Computed values

We ran r2SCAN on HSE06 geometries on a Ta–Mg defect pair (Ta(Hf)–Mg(Hf)) in ordered Hf₀.₅Zr₀.₅O₂ (space group Pc) (polar orthorhombic phase, Hf and Zr in alternate (001) planes, charge -2, spin 1/2, about C1 symmetry, nucleus: Ta with 7 O at 2.01 to 2.31 Å, part of the defect and with the most spin) (remark: transition-metal guests' couplings missed their lab check; the orbital term is left out, and may be large; the isotropic part lacks core polarization; in a test radical the isotropic part was over 25% off the all-electron value) and found that its dipolar hyperfine coupling constant of ¹⁸¹Ta (T in A∥ = a_iso + 2T) is -60.8 MHz.

We ran PBEsol on HSE06 geometries on a Ta–N defect pair (Ta(Zr)–N(O)) in monoclinic ZrO₂ (charge +1, spin 1/2, on the O site with 3 Zr at a mean 2.09 Å, about C1 symmetry, nucleus: Ta with 6 O at 1.93 to 2.20 Å and 1 N at 2.03 Å, part of the defect, 2.03 Å from the atom with the most spin) (remark: transition-metal guests' couplings missed their lab check; this charge is never the stable one; the isotropic part lacks core polarization) and found that its dipolar hyperfine coupling constant of ¹⁸¹Ta (T in A∥ = a_iso + 2T) is -2.50 MHz.

When a Ta–Al defect pair (Ta(Hf)–Al(Hf)) in o-HfO₂ (space group Pca2₁) (charge -1, spin 1/2, about C1 symmetry, nucleus: Ta with 7 O at 1.97 to 2.33 Å, part of the defect and with the most spin) is calculated with DD-PBE0 on HSE06 geometries (remark: transition-metal guests' couplings missed their lab check; the electron may be partly the host's own; the orbital term is left out, and may be large; the isotropic part lacks core polarization), the dipolar hyperfine coupling constant of ¹⁸¹Ta (T in A∥ = a_iso + 2T) is -78.5 MHz.

When Ta incorporated on the Si sublattice in zinc-blende Si₀.₅Ge₀.₅ (an ordered alloy, charge -1, spin 1, about Td symmetry, nucleus: Ta with 4 Ge at 2.52 Å, part of the defect and with the most spin) is calculated with DD-PBE0 on HSE06 geometries (remark: transition-metal guests' couplings missed their lab check; the orbital term is left out, and may be large; the isotropic part lacks core polarization), the dipolar hyperfine coupling constant of ¹⁸¹Ta (T in A∥ = a_iso + 2T) is 0.00 MHz.